Computed values

BeGeS3 in No. 4 | r²SCAN | density 3.06 g/cm³ | energy above competing phases 50 meV/atom | cohesive energy 3.99 eV/atom
Lu17Sr6LiO32 in No. 6 | HSE06 | volume 14 Å³ per atom
Mn4ZnO5 in No. 82 | PBE+U | largest atomic moment 4.04 μB | magnetisation 0.00 T | lead of parallel spins over the best other order -111 meV per magnetic atom
Fe2SrKO6 in No. 225 | r²SCAN | net magnetic moment 0.8 μB per atom